{"compound": "cubic NbC(100)/cubic AlSb(110) interface, coincidence cell 2", "method": "r2SCAN+rVV10", "d_min (film–substrate) [Å]": 2.05, "interface dipole barrier [eV]": -0.914}
{"compound": "hexagonal Co(0001)/cubic AlSb(100) interface, coincidence cell 4", "method": "r2SCAN+rVV10", "d_min (film–substrate) [Å]": 2.40, "interface dipole barrier [eV]": -0.103}
{"compound": "hexagonal Ti(0001)/orthorhombic LaInO₃(110) interface", "method": "r2SCAN+rVV10", "d_min (film–substrate) [Å]": 1.92, "interface dipole barrier [eV]": 1.11}
{"compound": "cubic HoRh(100)/cubic BAs(100) interface, coincidence cell 2", "method": "r2SCAN+rVV10", "d_min (film–substrate) [Å]": 2.03, "interface dipole barrier [eV]": -0.812}